DFT results

Crystal & Space group & Functional & Result \\
\hline
monoclinic K₃PmY₂S₆ & C2/m, #12 & r2SCAN+rVV10 & electron effective mass m* 0.57 m₀ \\
hexagonal Y₆AuBi₂ & P6̄2m, #189 & r2SCAN+rVV10 & minimum Y–Au interatomic distance 2.94 angstrom; minimum Y–Bi interatomic distance 3.24 angstrom \\
Ag2RhV2S6 & P-1 & r2SCAN meta-GGA & net magnetization 0.0 μ_B/atom \\
triclinic C₉H₁₃ClN₂O₂ & P1̄, #2 & r2SCAN+rVV10 & theoretical smallest direct band-gap energy E_g,dir 2.08 eV \\
hexagonal NaPt₂Se₃ & P6₃mc, #186 & r2SCAN + SOC & VB spin splitting 79 meV; k-linear spin-splitting coefficient of the valence band 0.44 eV Å; CB spin splitting 0.00 meV; SOC-induced spin-splitting parameter α (conduction band) 0.06 eV Å \\
BaNiSn3 & Pmn21 & r2SCAN meta-GGA & average Bader charge of Ba 1.21 e; average Bader charge of Ni -0.61 e; average Bader charge of Sn -0.20 e \\
monoclinic KEuCr₂O₈ & C2/m, #12 & r2SCAN meta-GGA & stiffness coefficient c11 22.8 GPa; stiffness coefficient c12 9.3 GPa; stiffness coefficient c13 8.3 GPa; stiffness coefficient c22 76.1 GPa; stiffness coefficient c23 24.8 GPa; stiffness coefficient c33 38.9 GPa \\
orthorhombic Cs₂CuNbSe₄ & Fddd, #70 & HSE06 hybrid DFT & theoretical smallest direct band-gap energy E_g,dir 2.91 eV; theoretical SOC-corrected band gap 2.51 eV \\